{"formula": "YTh2", "sg": "P-6m2, no. 187", "xc": "r²SCAN", "shear modulus [GPa]": 33, "Young's modulus [GPa]": 81}
{"formula": "Ba2LuO4", "sg": "I4/mmm, no. 139", "xc": "r²SCAN", "shear modulus [GPa]": 47, "Young's modulus [GPa]": 122}
{"formula": "Pb15WS48", "sg": "P1, no. 1", "xc": "r2SCAN+rVV10", "shear modulus [GPa]": 9, "Young's modulus [GPa]": 23}
{"formula": "NaSi", "sg": "C2/c", "xc": "r2SCAN+rVV10", "shear modulus [GPa]": 13, "Young's modulus [GPa]": 32}